Simulation summary

| crystal | space group | system | functional | mean C–N distance (defect C to 3 N neighbours) [Å] |
|---|---|---|---|---|
| β-Si3N4 | P63/m | interstitial C, charge +4, Cs symmetry | PBEsol at r²SCAN's lattice | 1.365 |